{"compound": "tetragonal Nb2Rh2InSb (110) surface", "space_group": "I-42d", "system": "6.5 Å thick", "method": "PET-OMAD-S (machine-learned potential)", "surface energy [J m-2]": 1.87}
{"compound": "Mg4IrRhGe2", "space_group": "P-6m2", "system": "(11-20) surface, 8.5 Å film", "method": "PBEsol", "remark": "doubtful", "near-Fermi-level density of states (DOS, window half-width ≈ 0.2 eV) [states/eV per atom]": 0.433}
{"compound": "monoclinic IrSnSe4", "space_group": "C2/m", "system": "Cl_Se center (next to 1 Ir and 2 Sn), substituted fraction x = 1/24", "method": "HSE06+D3(BJ)", "remark": "doubtful: it includes the strain energy of another functional's geometry", "substitution energy [eV]": -1.21}
{"compound": "monoclinic Mg3IrZn8", "space_group": "Cm", "method": "PBEsol", "near-Fermi-level density of states (DOS, window half-width ≈ 0.4 eV) [states/eV per atom]": 0.224}
{"compound": "hexagonal Ca5As3", "space_group": "P6_3/mcm", "system": "Ta_Ca center (14-fold site), substituted fraction x = 1/20", "method": "r²SCAN", "substitution energy [eV]": 4.43}
{"compound": "monoclinic Hf2NiSi2 (010) surface", "space_group": "C2/m", "system": "5.8 Å thick", "method": "HSEsol", "calculated E_gap [eV]": 0.00}
{"compound": "monoclinic Ag4Zn2Ga5 (100) surface", "space_group": "C2/m", "system": "9.5 Å thick", "method": "LDA", "vacuum work function [eV]": 4.58}
{"compound": "wolframite InTaO4", "space_group": "P2/c", "system": "Zn_In center, substituted fraction x = 1/4", "method": "N12", "calculated widest gap in the density of states around EF [eV]": 3.775, "calculated energy separation between the highest filled and lowest empty states [eV]": 0.000}
{"compound": "TiN", "system": "Pd_Ti center, doped with 12.5% palladium", "method": "HSE06", "near-Fermi-level density of states (DOS, window half-width ≈ 0.4 eV) [states/eV per atom]": 0.335}
{"compound": "orthorhombic Cd2HgS2Se", "space_group": "Imm2", "method": "r²SCAN+D3(BJ)", "CBM effective mass [m_e]": 0.08}
{"compound": "monoclinic Y2ZrO5", "space_group": "C2/c", "system": "neutral Y_i center, simulation box of 32 atoms", "method": "PBEsol", "calculated widest gap in the density of states around EF [eV]": 3.505, "calculated energy separation between the highest filled and lowest empty states [eV]": 0.062}
{"compound": "orthorhombic SrGaBi (110) surface", "space_group": "Pnma", "system": "8.4 Å thick", "method": "PBEsol", "vacuum work function [eV]": 3.48}